Task: estimate the HSE06 result for a neutral La vacancy (VLa) (site 1 of 2) in La3ZnO6 (Cmc2_1) (40 atoms per supercell, pure elements as reference) (remark: doubtful: it includes the strain energy of another functional's geometry).
Answer: formation energy 13.7 eV

Q: What does PBEsol give for a neutral Pd antisite on the Sc site (PdSc) in ScPd2In2 (P-3m1) (30 atoms per supercell, pure elements as reference)?
A: The formation energy is 1.7 eV.